Simulation summary

## aminated (001) surface of monoclinic HfO2 with 3.8 bridging NH2 and 3.8 bridging OH groups per nm², surface Hf atom (bonded to 5 O and N, and to F of the adsorbate; 1.1 Å below the adsorbate-free surface's top heavy atom) beside reacted XeF2 (split into Xe (with no bond to the surface) and 2 × F (on Hf)), coverage 0.95 per nm²
HSE06 ΔSCF on r2SCAN+rVV10 geometries results
remark: its lab check passed, but had no case like this; the surface is metastable, as it has a lower form; other products may be lower; less sure for a transition metal in a compound
Hf 4f7/2 binding energy shift relative to the substrate peak: -0.18 eV